Calculated properties

formula, system, theory, length of the new Si-O bond in the product [Å], length of the new H-O bond in the product [Å]
α-cristobalite SiO2(101) with 4.9 Q3 silanols (single Si-OH) per nm², "reaction O-SiH(NMe2)2* + H2O2 → O-Si(NMe2)2(OH)* + H2O (oxidant's insertion; following O-H* + SiH(NMe2)3 → O-SiH(NMe2)2* + HNMe2; the grafted Si is bonded to one O of the surface), 1.63 nm² surface cell", r2SCAN+rVV10, 1.64, 0.96